DFT-r2SCAN gives a Zn atom (bonded to 4 O; 3.46 Å from the defect) at an O vacancy holding two H (charge 0; as two H on metals; the missing O was bonded to 1 In and 3 Zn; nearest metals In at 2.0 Å, Zn at 2.1 Å, Zn at 2.1 Å, Zn at 2.3 Å and In at 3.3 Å) in In-Zn-O in the amorphous phase (In:Zn at. ratio 1:3) (remark: not checked against measurements; a learned potential made the glass; with the core hole its sign may differ) an initial-state Zn 1s core-level shift (CLS) from the mean Zn binding energy in the defect-free film of -0.05 eV and an initial-state contribution to the Zn 1s binding energy shift, referenced to the same atom with no defect present of 0.12 eV.
DFT-r2SCAN predicts that a Zn atom (neighbours O at 1.97, 2.02, 2.03 and 2.10 Å; nearest metal Ga at 2.86 Å; 3.79 Å from the defect) at an O vacancy (charge +2; the missing O was bonded to 1 Ga and 3 Zn; nearest metals Ga at 2.1 Å, Zn at 2.4 Å, Zn at 2.4 Å, Zn at 2.6 Å and Zn at 3.3 Å) in Ga-Zn-O in the amorphous phase (Ga:Zn at. ratio 1:2) (remark: not checked against measurements; a learned potential made the glass; includes a lasting rearrangement of the glass; without the cell's charged background, about 0.2 eV higher per unit of positive charge; with the core hole its sign may differ) has an initial-state Zn 1s core-level shift (CLS) from the mean Zn binding energy in the defect-free film of 0.21 eV and an initial-state contribution to the Zn 1s binding energy shift, referenced to the same atom with no defect present of -0.74 eV.